Computed values

Within r2SCAN with a full core hole, an O atom (neighbours Ga at 1.84 Å (which has 4 O), In at 2.07 Å (5 O), In at 2.15 Å (5 O)) in amorphous InGaZnO4 of low density (5.53 g/cm³) (defect-free, quenched sample 6, 1 eV broadening, energy scale calibrated to ZnO's measured peak) (remark: such values missed their lab check; a learned potential made the glass) is found to have a peak energy of the O K-edge absorption (5th of 5 peaks) of 547.3 eV.
An O atom (neighbours Ga at 1.95 Å (which has 6 O), In at 2.00 Å (4 O), In at 2.08 Å (5 O)) in amorphous In-Ga oxide (In:Ga = 3:1) (defect-free, quenched sample 5, 1 eV broadening, energy scale calibrated to ZnO's measured peak) was studied in r2SCAN with a full core hole (remark: such values missed their lab check; a learned potential made the glass), where its peak energy of the O K-edge absorption (5th of 5 peaks) equals 544.3 eV.